First-principles data

Task: estimate the r²SCAN result for Zr3Ni7As4 (C2/m, monoclinic).
Answer: mean interband ε2 from 800 to 2500 nm 32

Q: What does r²SCAN give for Y4MgRu2Ag (R-3m, rhombohedral)?
A: The mean interband ε2 from 800 to 2500 nm is 27.